DFT results

PBEsol gives Hf2TaMoSi2 (Pmc21) a ΘD (elastic) of 412.6 K.

HSE06 predicts that CuY2O4 (Cmce) has a calculated bandgap of 0.00 eV.

r²SCAN predicts that a (100) slab of Zn3Mg2S4Se (I-4m2) (slab thickness = 3.9 Å) has a VBM depth below vacuum of 6.42 eV.

PBEsol gives a boron atom occupying a gallium lattice site (B_Ga) in AlGaSc2N4 (Pm) (1 out of 4) a substitution energy of 0.67 eV.

Experiment gives SnO2 (P42/mnm) a band gap of 3.5 eV (approximate). HSE06 predicts that rutile SnO2 (P42/mnm) has a calculated largest energy gap near the Fermi level of 2.796 eV and a calculated gap between the highest occupied and lowest unoccupied levels of 2.796 eV.

HSE06 gives the (101) surface of WNi3Zn2 (P4/mmm) (7.7 Å film) (remark: doubtful: it includes the strain energy of another functional's geometry) a specific surface energy of 2.31 J/m^2.

r2SCAN+SOC predicts that a neutral Ti vacancy (site 3 of 4) in ZrTi4NbN6 (P3m1) (48-atom cell, from the pure elements) (remark: doubtful: the cells may differ in a second way, such as a distortion that only some of them made, so their differences needn't come from the stated change) has a formation energy E_f of 3.30 eV.

OFR2 gives Ag8P (I4/mmm) a density of electronic states g(E) within roughly 0.2 eV on either side of the Fermi level of 0.278 states/eV per atom.

r²SCAN gives Y2RbCsSe4 (P-6m2) an average volume per atom of 31.6 Å3/atom.

r2SCAN+rVV10 predicts that a manganese atom occupying a cobalt lattice site (Mn_Co) (site 1 of 2) in NiCo3Si8 (P4/mmm) (1 out of 12) has a density of electronic states g(E) within roughly 0.4 eV on either side of the Fermi level of 0.326 states/eV per atom.

PET-OMat-S (machine-learned potential) predicts that Cr3Rb2CsSe6 (Cm) has a heat of formation of -0.78 eV/atom.

BEEF-vdW predicts that a (110) slab of NiRuSc2 (P4/mmm) (slab thickness = 6.7 Å) has a density of electronic states g(E) within roughly 0.2 eV on either side of the Fermi level of 0.900 states/eV per atom.

LDA gives a (110) slab of AlAuScLi (F-43m) (slab thickness = 9.0 Å) a workfunction of 3.20 eV.

BLYP gives a neutral magnesium-site vacancy (V_Mg) (next to 2 Hf and 10 Mg) in HfMg14Ca (P-6m2) (32-atom host supercell) a density of electronic states g(E) within roughly 0.4 eV on either side of the Fermi level of 0.584 states/eV per atom.

HSE06 predicts that a bismuth atom occupying a tantalum lattice site (Bi_Ta) in VTaN (P3m1) (1 out of 9) has a substitution energy of 4.76 eV.

r2SCAN+SOC predicts that Ti2Pt2InBi (I-42d) has a calculated smallest valence-to-conduction band gap at the same k-point of 0.778 eV.

rVV10 predicts that MoSeTe (Pnnm) has a harmonic mean of the directional hole effective masses of 1.243 m_0, a GH of 27.15 GPa, a modulus of elasticity (Hill average) of 67.46 GPa and a polycrystalline Poisson's ratio ν (Hill average) of 0.243.

HSE12s predicts that the (110) surface of CaTiF6 (Fm-3m) (11.6 Å film) has an E_vac − E_CBM of 4.40 eV.

r²SCAN predicts that LuYGe2O7 (C2) has a GH of 51.68 GPa, a modulus of elasticity (Hill average) of 136.9 GPa, a mixing energy relative to Lu2Ge2O7 and Y2Ge2O7 in the C2/m structure of -2.301 meV/atom, a polycrystalline Poisson's ratio ν (Hill average) of 0.325, a vL (polycrystal) of 5.923 km/s and a S-wave velocity of the polycrystalline material of 3.017 km/s.

HSE06 gives SrSiO3 (Pm-3m) a calculated largest energy gap near the Fermi level of 4.732 eV and a calculated gap between the highest occupied and lowest unoccupied levels of 4.732 eV.

LDA gives a (100) slab of NiTa2Si2 (C2/m) (slab thickness = 8.3 Å) a workfunction of 4.67 eV.

r²SCAN predicts that a neutral tellurium antisite on the lithium site (Te_Li) (6-fold site) in MnLi2TeO6 (C2) (30-atom host supercell) has a total spin magnetic moment of the cell of 10 μ_B and a largest single-site spin moment (m_max) of 3.330 μ_B.

HSE12 gives a (100) slab of NdSF (P4/nmm) (slab thickness = 3.9 Å) an E_vac − E_CBM of 2.75 eV.

TASK predicts that ScMg7 (I4/mmm) has a density of electronic states g(E) within roughly 0.4 eV on either side of the Fermi level of 0.448 states/eV per atom.

r²SCAN gives a tin atom occupying a silicon lattice site (Sn_Si) in Al3MnSc3Si2 (P31m) (1 out of 6) (remark: not the ground state) a total spin magnetic moment of the cell of 5.534 μ_B.

HSE06+D3 gives a 2D sheet of TeAsI (P21/m) (thickness 1 layer) a cleavage energy of 0.18 J/m^2.

MACE-MPA-0 (machine-learned potential) predicts that a (100) slab of Na2RbSbO4 (I-42m) (slab thickness = 8.9 Å) has a specific surface energy of 0.51 J/m^2.

PBEsol predicts that a (010) slab of Co3CsO6 (C2/m) (slab thickness = 8.4 Å) has an E_vac − E_CBM of 5.20 eV.

rMS-RPBEl gives a neutral strontium self-interstitial (Sr_i) in CaSr2Ba3 (Cmmm) (pure-element reservoirs, 24-atom supercell) (remark: doubtful: it includes the strain energy of another functional's geometry) a formation energy E_f of 1.41 eV.

rVV10 predicts that a neutral hafnium-site vacancy (V_Hf) (site 3 of 3) in Ti2Hf3S2Se8 (P3m1) (pure-element reservoirs, 45-atom supercell) has a formation energy E_f of 6.56 eV.

PBEsol gives a tantalum atom occupying a zinc lattice site (Ta_Zn) in ZnTe (P6422) (1 out of 12) (remark: doubtful: the cell isn't fully relaxed) a substitution energy of 2.36 eV.

HSE06 gives a neutral aluminum-site vacancy (V_Al) (13-fold site) in Al4Co (I4/mmm) (25-atom supercell, Co-rich conditions) (remark: doubtful: it includes the strain energy of another functional's geometry) a formation energy E_f of 2.06 eV.